[DFT-r2SCAN] Ga2Hf6B (P-62m, No. 189): unscreened free-carrier plasma energy ħω_p = 3.39 eV, smallest principal value of unscreened ħω_p = 1.88 eV, ħω of the lowest plasmon = 18.64 eV, solar absorptance of an opaque sample = 46 %, VLT (10 nm film) = 23 %, bandwidth of hyperbolic dispersion = 0.00 eV